Calculated properties

## wurtzite-derived zinc silicon nitride (110) surface, ZnN termination above Zn
r2SCAN results
outer atoms move out from slab middle (N): 0.11 Å
outer atoms move out from slab middle (Zn): -0.05 Å